## Ti_Ga-doped α-Ga2O3 (R-3c) at 6.25% Ga-site occupancy (2.6×10^21 cm^-3), neutral dopants repeated periodically, r2SCAN lattice constants of the undoped host, site symmetry 1, SOC neglected
HSE06 on r²SCAN geometries results
remark: not checked against measurements; another form is close in energy, and other methods may prefer it
change in VBM energy due to doping, with the host atom cores as reference: -0.045 eV
retained spectral weight at the valence band maximum (VBM): 95 %
Ti contribution to the valence band maximum: 0.3 %
minority-minus-majority spin splitting of the valence band maximum (VBM): 0.008 eV
doping-induced conduction band edge shift (aligned at the host cores): 0.214 eV
unfolded spectral weight of the conduction band minimum: 95 %

## heavily gallium-doped AlN (P63mc, 2.78% of the aluminum replaced, 1.3×10²¹ dopant atoms/cm³), without spin-orbit coupling, periodic arrangement of neutral dopant atoms, undoped bulk r2SCAN cell dimensions
r2SCAN results
remark: not checked against measurements
change in VBM energy due to doping, with the host atom cores as reference: 0.014 eV
retained spectral weight at the valence band maximum (VBM): 99 %
Ga contribution to the valence band maximum: 1.1 %
doping-induced conduction band edge shift (aligned at the host cores): -0.064 eV
unfolded spectral weight of the conduction band minimum: 99 %
gallium character of the conduction band edge: 3.5 %

## crystalline GaAlAs2 (P-4m2) with 6.8×10²⁰ cm⁻³ of Si impurities at 6.25% Ga-site occupancy, ordered-alloy model without spin-orbit coupling, periodic arrangement of neutral dopant atoms, undoped bulk r2SCAN cell dimensions
r2SCAN results
remark: not checked against measurements
change in VBM energy due to doping, with the host atom cores as reference: -0.054 eV
retained spectral weight at the valence band maximum (VBM): 99 %
Si contribution to the valence band maximum: 0.4 %
doping-induced conduction band edge shift (aligned at the host cores): -0.112 eV
unfolded spectral weight of the conduction band minimum: 95 %
silicon character of the conduction band edge: 4.8 %

## R3m phase of InGaZnO4 with lead impurities occupying 6.25% of the gallium lattice sites (7.7×10²⁰ per cm³), Ga and Zn on separate crystal planes, periodically arranged neutral dopants, cell fixed to the undoped r2SCAN one, spin-orbit interaction omitted
r2SCAN results
remark: not checked against measurements; its carriers are neither clearly free nor bound
change in VBM energy due to doping, with the host atom cores as reference: 0.010 eV
retained spectral weight at the valence band maximum (VBM): 97 %
Pb contribution to the valence band maximum: 0.0 %
minority-minus-majority spin splitting of the valence band maximum (VBM): 0.008 eV

## germanium (space group Fd-3m) substitutionally doped with magnesium to 6.8×10²⁰ atoms/cm³ (1.56 atomic percent), neutral dopants in a periodic supercell, undoped r2SCAN lattice parameters, without SOC, CBM taken at L
HSE06 on r²SCAN geometries results
remark: not checked against measurements
change in VBM energy due to doping, with the host atom cores as reference: 0.256 eV
retained spectral weight at the valence band maximum (VBM): 84 %
Mg contribution to the valence band maximum: 1.5 %
doping-induced conduction band edge shift (aligned at the host cores): 0.071 eV
unfolded spectral weight of the conduction band minimum: 91 %
magnesium character of the conduction band edge: 0.1 %

## heavily doped AlSb (F-43m) with 1.56% substitution of Al by Cd ([Cd] = 2.7×10²⁰ cm⁻³), periodic dopant array, charge state q = 0, cell fixed to the undoped r2SCAN+rVV10 lattice, no SOC
TASK on r²SCAN geometries results
remark: not checked against measurements
change in VBM energy due to doping, with the host atom cores as reference: 0.087 eV
retained spectral weight at the valence band maximum (VBM): 86 %
Cd contribution to the valence band maximum: 2.4 %
doping-induced conduction band edge shift (aligned at the host cores): 0.023 eV
unfolded spectral weight of the conduction band minimum: 99 %
cadmium character of the conduction band edge: 0.4 %

## Zn2SnO4 (P4122) with a 3.12% W fraction on the Zn sublattice (7.7×10²⁰ cm⁻³), neutral dopants periodically arranged on sites of symmetry 2 with 6-fold oxygen coordination, undoped lattice constants from r2SCAN, SOC omitted
LAK on r²SCAN geometries results
remark: not checked against measurements
change in VBM energy due to doping, with the host atom cores as reference: -0.024 eV
retained spectral weight at the valence band maximum (VBM): 89 %
W contribution to the valence band maximum: 0.1 %
minority-minus-majority spin splitting of the valence band maximum (VBM): 0.006 eV
doping-induced conduction band edge shift (aligned at the host cores): 0.019 eV
unfolded spectral weight of the conduction band minimum: 51 %

## P6₃mc phase of ZnO with 1.39% of its zinc atoms replaced by manganese (5.9×10²⁰ cm⁻³), without spin-orbit coupling, periodic arrangement of neutral dopant atoms, undoped bulk r2SCAN cell dimensions
r2SCAN results
remark: not checked against measurements
change in VBM energy due to doping, with the host atom cores as reference: -0.031 eV
retained spectral weight at the valence band maximum (VBM): 90 %
Mn contribution to the valence band maximum: 0.9 %
minority-minus-majority spin splitting of the valence band maximum (VBM): 0.029 eV
doping-induced conduction band edge shift (aligned at the host cores): 0.016 eV
unfolded spectral weight of the conduction band minimum: 100 %

## 2H polytype of MoSe2 (P63/mmc) with oxygen replacing 6.25% of the selenium (2.0×10²¹ dopant atoms per cm³), layered crystal in bulk form, neutral dopant superlattice, r2SCAN+rVV10 cell parameters of the undoped host, SOC excluded
HSE06 on r²SCAN+rVV10 geometries results
remark: not checked against measurements
change in VBM energy due to doping, with the host atom cores as reference: 0.153 eV
retained spectral weight at the valence band maximum (VBM): 84 %
O contribution to the valence band maximum: 7.4 %
doping-induced conduction band edge shift (aligned at the host cores): 0.124 eV
unfolded spectral weight of the conduction band minimum: 87 %
oxygen character of the conduction band edge: 1.1 %

## heavily doped InSb (F-43m) with 3.12% substitution of In by Pb ([Pb] = 4.5×10²⁰ cm⁻³), periodic dopant array, charge state q = 0, cell fixed to the undoped r2SCAN+rVV10 lattice, no SOC
TASK on r²SCAN geometries results
remark: not checked against measurements; its carriers are neither clearly free nor bound
change in VBM energy due to doping, with the host atom cores as reference: -0.010 eV
retained spectral weight at the valence band maximum (VBM): 100 %
Pb contribution to the valence band maximum: 0.6 %
minority-minus-majority spin splitting of the valence band maximum (VBM): 0.014 eV

## heavily doped GaAs (F-43m) with 1.56% substitution of Ga by Ca ([Ca] = 3.4×10²⁰ cm⁻³), without spin-orbit coupling, periodic arrangement of neutral dopant atoms, undoped bulk r2SCAN cell dimensions
LAK on r²SCAN geometries results
remark: not checked against measurements
change in VBM energy due to doping, with the host atom cores as reference: 0.048 eV
retained spectral weight at the valence band maximum (VBM): 89 %
Ca contribution to the valence band maximum: 2.2 %
doping-induced conduction band edge shift (aligned at the host cores): 0.021 eV
unfolded spectral weight of the conduction band minimum: 94 %
calcium character of the conduction band edge: 0.0 %

## AlSb (F-43m) with 6.25% of the Sb atoms replaced by Se (1.1×10²¹ cm⁻³), periodic dopant array, charge state q = 0, cell fixed to the undoped r2SCAN+rVV10 lattice, no SOC
LAK on r²SCAN geometries results
remark: not checked against measurements
change in VBM energy due to doping, with the host atom cores as reference: -0.108 eV
retained spectral weight at the valence band maximum (VBM): 93 %
Se contribution to the valence band maximum: 1.5 %
doping-induced conduction band edge shift (aligned at the host cores): -0.133 eV
unfolded spectral weight of the conduction band minimum: 66 %
selenium character of the conduction band edge: 9.7 %